DFT results

| Compound | Method | Remark | Formation energy (reference species: Ru(s), H2O(g), H2(g)) [eV] |
|---|---|---|---|
| Ru(OH)* on Ru(10-11) | RPBE//rev-vdW-DF2 | the same calculation in rev-vdW-DF2 missed its lab check | -0.04 |